Within r²SCAN+U shifted to the HSE06 gap, SnNiK$_{2}$O$_{4}$ [C2] is found to have a refractive index at 589 nm (along b) of 1.83, a refractive index at 589 nm (at 7° from a) of 1.84 and a refractive index at 589 nm (nearly perpendicular to the ab plane) of 1.91.
MnBiSr$_{2}$Se$_{5}$ [Cmc2$_{1}$] was studied in HSE06, where its theoretical band gap equals 0.00 eV.
Within r²SCAN, La2YMg [P4/mmm] is found to have a net moment of 0.00 μB per atom.
Y3Ga8 [C2/m] was studied in r²SCAN (remark: metallic, and in good metals electrons carry most of the heat), where its bulk over shear modulus equals 1.46, its longitudinal sound speed equals 4.97 km/s, its transverse sound speed equals 2.98 km/s, its mean sound speed equals 3.29 km/s, its Debye temperature equals 362 K and its minimum lattice thermal conductivity equals 0.83 W/(m K).
IrTiSi [Pnma] was studied in r²SCAN, where its elastic constant (C44) equals 117 GPa, its elastic constant (C55) equals 125 GPa and its elastic constant (C66) equals 115 GPa.
Within r²SCAN+rVV10, NH$_{4}$LiPO$_{3}$F (lithium ammonium monofluorophosphate) [P2$_{1}$/c] is found to have a nearest neighbours (N–H) of 1.03 Å, a nearest neighbours (P–O) of 1.51 Å, a nearest neighbours (P–F) of 1.60 Å and a nearest neighbours (Li–O) of 1.89 Å.
LiBiCu2F8 [I422] was studied in r²SCAN+U, where its volume equals 12.2 Å³ per atom.
PdBa$_{2}$Ge$_{2}$ [C2/m] was studied in r²SCAN, where its resistivity times mean free path along worst axis equals 206 ×10⁻¹⁶ Ω m².
Within r²SCAN+rVV10, C$_{10}$H$_{12}$Br$_{4}$O [P2$_{1}$] is found to have a theoretical least direct gap of 3.63 eV.
Within r²SCAN, RhNbTi$_{2}$ [P4/mmm] is found to have a permittivity at 633 nm (ε1) of -4.6 and a permittivity at 633 nm (ε2) of 22.
Within r²SCAN+rVV10, CuPb$_{2}$Cl$_{6}$ [P2$_{1}$/c] is found to have a sizes of spin moments (with spin-orbit coupling, Cu) of 0.58 μB and a net spin moment (with spin-orbit coupling) of 1.00 μB per formula unit.
Within r²SCAN+U, LiV$_{2}$P$_{3}$O$_{11}$ [C2] is found to have a nearest neighbours (P–O) of 1.50 Å, a nearest neighbours (V–O) of 1.90 Å and a nearest neighbours (Li–O) of 2.09 Å.
Within HSE06, UCsTeO$_{6}$ [Imma] is found to have a theoretical band gap of 2.86 eV.
Within r²SCAN, Au$_{9}$Pt$_{3}$La [C2/m] is found to have an electrons per atom (filled shells, La 5d) of 1.9, a band centre from the Fermi level (filled shells, La 5d) of -3.88 eV, an electrons per atom (filled shells, La 4f) of 0.2, a band centre from the Fermi level (filled shells, La 4f) of -2.67 eV, an electrons per atom (filled shells, Pt 5d) of 9.1 and a band centre from the Fermi level (filled shells, Pt 5d) of -2.91 eV.
PaTlK$_{2}$Se$_{4}$ [P2/m] was studied in r²SCAN+rVV10, where its bulk over shear modulus equals 1.72, its longitudinal sound speed equals 3.13 km/s, its transverse sound speed equals 1.79 km/s, its mean sound speed equals 1.99 km/s, its Debye temperature equals 188 K and its minimum lattice thermal conductivity equals 0.38 W/(m K).
Y6PtS5 [C2/m] was studied in r²SCAN, where its energy of formation equals -2.12 eV per atom.